formula & space group & case & theory & theoretical E_g [eV] \\
\hline
Ir6Al2B & Fm-3m & - & HSE06 & 0.00 \\
orthorhombic Al2As2GaP & Immm & (100)-oriented surface, 5.4 Å thick film & r2SCAN & 0.00 \\
monoclinic CoC4N2H8O4 & C2/m & - & r2SCAN+rVV10 & 1.44 \\
orthorhombic MnRh3Sc2 & Cmmm & (100)-oriented surface, 6.5 Å thick film & PBEsol & 0.00 \\
rutile MoO2 & P42/mnm & (110) surface, 13.1 Å film & PBEsol & 0.00 \\
monoclinic Bi3Sb2Se & C2/m & - & HSE06 & 0.00 \\
tetragonal PdZn2Zr3 & P4/mmm & (110)-oriented surface, 9.4 Å thick film & HISS & 0.00 \\
monoclinic Cs2K2Na4SeTe3 & Pm & - & B1WC & 2.70 \\
orthorhombic Ru3V & Cmcm & - & vdW-DF3-opt2 & 0.00 \\
monoclinic Cl4F2SnTl2 & C2/m & - & r2SCANh & 3.98 \\
GeHf2NiSi & - & slab cut parallel to the (010) plane, ca. 8 Å thick, in the ordered crystal's own setting, outermost Ge sites occupied by V & HSE06 & 0.00 \\
cubic FeMnSnTa & F-43m & (110)-oriented surface, 10.7 Å thick film & r2SCAN+rVV10 & 0.00 \\